Computed values

## tetragonal Pt₅Cu₄Al in P4/mmm
r2SCAN meta-GGA results
nearest neighbours (Pt–Cu): 2.57 Å
nearest neighbours (Pt–Al): 2.59 Å

## tetragonal Sc₂MgSb₂ in P4/mbm
r2SCAN meta-GGA results
nearest neighbours (Sc–Sb): 2.91 Å
nearest neighbours (Mg–Sb): 2.95 Å

## Ba2CaPd4Sn3 in P-4m2
r2SCAN meta-GGA results
nearest neighbours (Pd–Sn): 2.70 Å
nearest neighbours (Ca–Pd): 2.86 Å
nearest neighbours (Ba–Pd): 3.55 Å

## LiBaP in P-6m2
r2SCAN+rVV10 results
nearest neighbours (Li–P): 2.54 Å
nearest neighbours (Ba–P): 3.39 Å